Calculated properties

TaFe4Au (F-43m), neutral Ta vacancy defect (Vac_Ta), 24-atom cell, μi = μi(pure element) by optPBE-vdW (remark: doubtful: it includes the strain energy of another functional's geometry) -> ΔEf 3.46 eV
HfCoAl (P31m), neutral Hf-on-Co antisite (9-fold site), 27-atom cell, from the pure elements by r²SCAN -> ΔEf 3.02 eV
ordered Al0.75Ga0.25N (P3m1), neutral Al vacancy defect (Vac_Al) (site 3 of 3), 32-atom cell, μi = μi(pure element) by r²SCAN -> ΔEf 9.22 eV
Ti4GaAlN2 (P-6m2), neutral Al-on-Ti antisite defect (Al_Ti) (site 2 of 2), 32-atom cell, μi = μi(pure element) by GGA-PBEsol -> ΔEf 2.02 eV
MgScCrS4 (Imma), neutral Cr-on-Mg antisite defect (Cr_Mg), 28-atom cell, μi = μi(pure element) by PET-OMat-S (machine-learned potential) -> ΔEf 2.28 eV
Nb5Ru (P4/mmm), neutral Nb vacancy defect (Vac_Nb) (site 3 of 3), Nb-rich limit, 24-atom supercell by vdW-DF3-opt2 -> ΔEf 3.17 eV
MnCo4In (F-43m), neutral In vacancy defect (Vac_In), 24-atom cell, μi = μi(pure element) by r2SCAN+rVV10 -> ΔEf 2.73 eV
Ta4AlGe (I422), neutral Ta vacancy, 24-atom cell, from the pure elements by r²SCAN -> ΔEf 2.82 eV
Pb2Sn2S3Se (P4mm), neutral S-on-Se antisite defect (S_Se), 32-atom cell, μi = μi(pure element) by r²SCAN -> ΔEf -0.11 eV
ScSeS (C2/m), neutral Sc-on-Se antisite defect (Sc_Se), 36-atom cell, μi = μi(pure element) by PET-OMat-S+D3(BJ) (machine-learned potential) -> ΔEf -0.89 eV
Bi3InS6 (Cmc2_1), neutral Bi vacancy defect (Vac_Bi) (site 1 of 2), 40-atom cell, μi = μi(pure element) by r2SCAN+SOC -> ΔEf 2.85 eV
Ca2CoPt3Si4 (P-4m2), neutral Si vacancy (site 2 of 3), 30-atom cell, from the pure elements by MACE-MPA-0 (machine-learned potential) -> ΔEf 1.02 eV
TaAs2 (C2/m), neutral O interstitial, 36-atom cell, As-rich by GGA-PBEsol -> ΔEf -0.95 eV
Pd5CuIn2 (Pbam), neutral Pd vacancy defect (Vac_Pd) (site 3 of 3), 32-atom cell, μi = μi(pure element) by GGA-PBEsol -> ΔEf 1.45 eV
Sr2AgZn (P4/mmm), neutral Ag vacancy defect (Vac_Ag), 32-atom cell, μi = μi(pure element) by N12 (remark: doubtful: it includes the strain energy of another functional's geometry) -> ΔEf 0.55 eV
Sc4AgCu2Al (R-3m), neutral Al vacancy, 32-atom cell, from the pure elements by GGA-PBEsol -> ΔEf 1.68 eV